ZnScSe2 in R-3m
functional: r²SCAN
lowest zone-center optical phonon frequency (negative if imaginary): 70.22 cm-1
basal-plane resistivity due to electron-phonon scattering at 300 K: 69.40 uOhm cm
phonon-limited resistivity along the c axis at 300 K: 44.58 uOhm cm
electron-phonon coupling constant λ: 0.379
average distance an electron travels between collisions at 300 K: 4.215 nm

wurtz-kesterite Cu₂ZnSiS₄, -1.2% biaxial strain in the (100) plane
functional: GGA-PBEsol
lowest zone-center optical phonon frequency (negative if imaginary): 66.36 cm-1
one-third of the trace of the high-frequency dielectric tensor: 7.780
polarization-averaged long-wavelength refractive index: 2.789

GeS2 in I-42d, +1.2% uniaxial strain along [110]
functional: MACE-MPA-0 (machine-learned potential)
lowest zone-center optical phonon frequency (negative if imaginary): 83.96 cm-1

K2YBiSe4 in P2/m
functional: r²SCAN
remark: doubtful
hole effective mass m_h* harmonically averaged over directions: 0.937 m0

Al2 Se5 in C2/m, monoclinic, -1% uniaxial strain along [010]
functional: optB88-vdW
elastic strain energy: 0.710 meV/atom
longitudinal stress in uniaxial tension (+) or compression (−): -0.854 GPa

Mg4 Se2 Te3 Zn1 in I4̄m2, tetragonal
functional: GGA-PBEsol
formation energy from the elements: -0.88 eV per atom

Al1 P1 Si1 in P3m1, trigonal, -3% biaxial strain in the (0001) plane
functional: rSCAN
computed E_g: 0.90 eV

La2YO3 in P-3m1
functional: GAM
density of electronic states g(E) within roughly 0.2 eV on either side of the Fermi level: 0.593 states/eV per atom
G_H: 65.68 GPa
Young's modulus (Voigt–Reuss–Hill average): 163.6 GPa
c11: 196.4 GPa
c12: 52.58 GPa
c13: 77.37 GPa

C2 N2 Ta1 Zr3 in R3̄m, rhombohedral, -1.5% biaxial strain in the (0001) plane
functional: PET-OMat-S (machine-learned potential)
remark: without LO-TO splitting
highest-frequency Γ mode without LO–TO splitting: 652 cm-1

Nb2 V1 in Cmmm, orthorhombic
functional: PET-MAD-S 1.6 (machine-learned potential)
G_H: 23.71 GPa
Young's modulus (Voigt–Reuss–Hill average): 67.22 GPa
ν (Hill average): 0.417
longitudinal sound velocity v_l (polycrystalline): 4.619 km s⁻¹
transverse acoustic velocity v_T in polycrystalline form: 1.739 km s⁻¹
θ_D^el: 229.8 K

Ag2 S3 Sc2 Se1 in C2, monoclinic, +1% biaxial strain in the (001) plane
functional: r²SCAN
cell length a: 13.20 angstrom
length of lattice vector b: 5.920 angstrom
lattice parameter c: 5.737 angstrom
volumetric mass density: 3.977 g/cc
mean nearest-neighbour distance: 2.492 angstrom
distance from selenium to the closest atom in its first coordination shell: 2.569 angstrom

Cu2 La1 Ni3 in P6/mmm, hexagonal
functional: HSEsol
density of electronic states g(E) within roughly 0.2 eV on either side of the Fermi level: 0.324 states/eV per atom

SrTaNO2 in P4mm
functional: r²SCAN
hole effective mass m_h* harmonically averaged over directions: 0.510 m0

Cu4 K4 S3 Se1 in Imm2, orthorhombic
functional: PET-MAD-S 1.6 (machine-learned potential)
transverse acoustic velocity v_T in polycrystalline form: 2.754 km s⁻¹
θ_D^el: 322.9 K

Ga2 In1 N3 in P3m1, trigonal, +2.4% biaxial strain in the (0001) plane, other dimensions held
functional: GGA-PBEsol
elastic strain energy: 15.62 meV/atom
average in-plane stress (tensile positive): 8.421 GPa

ordered Cd₀.₂₅Hg₀.₇₅Te in I4̄2m, tetragonal, at 1 GPa
functional: r²SCAN
computed E_g: 0.00 eV